[r2SCAN] Sr2Pt3AuIn4 [P-4m2], 197Au Mössbauer spectrum: gold quadrupole splitting Δ = 2.05 mm/s, main component V_zz of the EFG tensor at Au = 19.3 ×10²¹ V/m², EFG asymmetry (Au) = 0.00
[r2SCAN] Ag7Au3Sb [P3m1, trigonal], 197Au Mössbauer spectroscopy: gold quadrupole splitting Δ = 1.40 mm/s, main component V_zz of the EFG tensor at Au = 12.2 ×10²¹ V/m², EFG asymmetry (Au) = 0.74
[r2SCAN] Ba6IrPt2Au [R3], 193Ir Mössbauer spectrum: iridium quadrupole splitting Δ = -0.70 mm/s, main component V_zz of the EFG tensor at Ir = -4.51 ×10²¹ V/m², EFG asymmetry (Ir) = 0.00
[HSE06] FeCr2Se4 [C2/m], (110) surface, ending in Se over Cr, from the bulk band edges: surface ionization potential = 5.82 eV
[r2SCAN with HSE06 band edges] polar orthorhombic zirconia, point defect Gd_Zr (remark: 4f levels left out): transition level ε(0/-) measured from the VBM = 0.72 eV, transition level ε(0/-) measured down from the CBM = 4.77 eV
[r2SCAN] FePt6Rh2 [P42/mnm, tetragonal]: EFG asymmetry (Fe) = 0.07
[HSE06] Ag2GeHgS2Te2 [C2, monoclinic], point defect Va_Ge: transition level ε(2+/0) measured from the VBM = 0.52 eV, transition level ε(2+/0) measured down from the CBM = 0.34 eV
[r2SCAN+rVV10] osmium oxide pentafluoride [Pna21, orthorhombic], 189Os Mössbauer spectroscopy: nuclear quadrupole coupling constant of osmium = -4.55 mm/s, main component V_zz of the EFG tensor at Os = -6.39 ×10²¹ V/m², EFG asymmetry (Os) = 0.03
[HSE06] rhombohedral perovskite lanthanum aluminate, Sr_La-Sr_La associate: pairing energy for (Sr_La–Sr_La)′′ formed from Sr_La′ + Sr_La′ (positive = bound) = -0.12 eV
[r2SCAN] Hf2Ir [I4/mcm, tetragonal], 193Ir Mössbauer spectroscopy: iridium quadrupole splitting Δ = -1.90 mm/s, main component V_zz of the EFG tensor at Ir = -12.3 ×10²¹ V/m², EFG asymmetry (Ir) = 0.00
[r2SCAN with HSE06 band edges] GeHf3O8 [I-42m, tetragonal], vanadium substituting for hafnium, site 4d at 0 0.5 0.25: emission linewidth at 300 K for electron capture by the 0 charge state = 0.74 eV
[r2SCAN] Fe0.72Ti0.09B0.19 glass (remark: a learned potential made the glass; the density missed its lab check): Young's modulus = 153.288 GPa, mean coordination by solid-angle shells = 12.215, mean bond length by solid-angle shells = 2.505 Å
[r2SCAN with HSE06 band edges] ordered Hf0.875Zr0.125O2 [P1, triclinic], point defect Nb_Zr: transition level ε(+/0) measured from the VBM = 3.94 eV, transition level ε(+/0) measured down from the CBM = 1.96 eV, transition level ε(0/-) measured down from the CBM = 1.53 eV
[r2SCAN] Y4NiIr2 [R-3m]: main component V_zz of the EFG tensor at Ir = -1.71 ×10²¹ V/m², EFG asymmetry (Ir) = 0.00
[r2SCAN] Ca2GePtSi2 [Fmmm, orthorhombic]: main component V_zz of the EFG tensor at Pt = 37.6 ×10²¹ V/m², EFG asymmetry (Pt) = 0.10, EFG asymmetry (Ge) = 0.06
[r2SCAN+rVV10] Rb8I4Br3 [C2/m]: E_form = -1.67 eV per atom
[r2SCAN+rVV10] Cl2HgIK [P21/m, monoclinic]: main component V_zz of the EFG tensor at Hg = 31.1 ×10²¹ V/m², EFG asymmetry (Hg) = 0.74
[r2SCAN shifted to the HSE06 gap] AgSb2O6 [C2/m]: 589 nm absorption coefficient due to k-conserving transitions = 19 per μm
[HSE06+SOC] BaAgAs [P63/mmc]: intrinsic carrier concentration at 300 K = 7e+12 cm⁻³
[r2SCAN+rVV10] MAX-phase Ti2GaN(10-11)/monoclinic B4C(010) junction: interfacial dipole shift = -1.04 eV
[r2SCAN] Au2Ca3Mg2P4 [P-3m1, trigonal], 197Au Mössbauer spectroscopy: gold quadrupole splitting Δ = 5.67 mm/s, main component V_zz of the EFG tensor at Au = 53.4 ×10²¹ V/m², EFG asymmetry (Au) = 0.00
[r2SCAN+SOC] Fe4MnNi15 [P4/mmm, tetragonal]: μ_orb of Mn (spins ∥ c) = 0.013 Bohr magnetons, Mn orbital magnetic moment (spin quantization axis along a) = 0.014 Bohr magnetons
[HSE06+SOC] AlSb3Sr3 [Cmce, orthorhombic]: intrinsic S_aa(600 K) = -5 μV K⁻¹, intrinsic c-axis thermopower at 900 K = -59 μV K⁻¹
[r2SCAN] AuIn2Zr3 [P4/mmm, tetragonal]: main component V_zz of the EFG tensor at Au = -18.1 ×10²¹ V/m², EFG asymmetry (Au) = 0.00, Au quadrupolar coupling constant C_Q (absolute value) = 240 MHz, highest ν_NQR(Au) = 120 MHz